DFT results

r²SCAN run on RuAl2 (I4/mmm, no. 139) finished: elastic tensor component C11 = 330 GPa, elastic tensor component C12 = 113 GPa, elastic tensor component C13 = 119 GPa, elastic tensor component C33 = 302 GPa, elastic tensor component C44 = 184 GPa, elastic tensor component C66 = 147 GPa
r²SCAN run on Hf3IrAl3Si2 (P-62m) finished: elastic tensor component C11 = 201 GPa, elastic tensor component C12 = 108 GPa, elastic tensor component C13 = 119 GPa, elastic tensor component C33 = 260 GPa, elastic tensor component C44 = 101 GPa
r²SCAN run on MnGa2Se4 (I-4, no. 82) finished: elastic tensor component C11 = 55.6 GPa, elastic tensor component C12 = 25.5 GPa, elastic tensor component C13 = 32.7 GPa, elastic tensor component C33 = 59.3 GPa, elastic tensor component C44 = 31.6 GPa, elastic tensor component C66 = 26.5 GPa
r²SCAN run on MAX-phase Hf2GeC finished: elastic tensor component C11 = 287 GPa, elastic tensor component C12 = 81.6 GPa, elastic tensor component C13 = 115 GPa, elastic tensor component C33 = 293 GPa, elastic tensor component C44 = 116 GPa